First-principles data

DFT (LDA) run on Zn6P3I2Cl, two-dimensional (2D) nanosheet (remark: doubtful: it includes the strain energy of another functional's geometry) finished: alloy formation energy referenced to the corresponding Zn2PI and Zn2PCl sheets = -11.11 meV/atom